| Compound | Case | Functional | Remark | Result |
|---|---|---|---|---|
| LiF(100) slab | ligand transfer F* + Ga(NMe2)3 → NMe2* + GaF(NMe2)2, which hands NMe2 to a top Li atom (originally bonded to 5 F), 1.18 nm² surface cell | ωB97M-V//r2SCAN+rVV10 | not checked against measurements; the product has a lower form | ΔE_rxn (separated reactants → separated products) 3.17 eV |
| amorphous hydrogenated silicon carbide (a-SiC:H) containing 42 at.% hydrogen (Si40C44H60 model) | reaction Si-C + CH3OH → Si-OCH3 + H-C of one molecule with one Si-C bond, min. found across such bonds | rev-vdW-DF2 on r2SCAN+rVV10 geometries | the same calculation in r2SCAN+rVV10 missed its lab check on reaction energies; the glass is a bond-switching model | E(product) − E(empty glass) − E(free molecule) -1.51 eV |
| reaction SiH3Cl* → SiH3* + Cl* on Si-terminated MnP-type RhSi(011) (axes b < a < c) precovered with 4.4 PF3 per nm² | surface cell area 1.58 nm² | RPBE//rev-vdW-DF2 | not checked against measurements; an adsorbed state may be short-lived | surface reaction energy ΔE, each adsorbate in its own cell 0.36 eV |
| MoO2Cl2* + SiCl3* → MoO2Cl* + SiCl4* on Mo5Si3(110) (Si termination) | - | RPBE//rev-vdW-DF2 | this method puts whole depositions too far uphill | surface reaction energy ΔE, each adsorbate in its own cell 0.02 eV |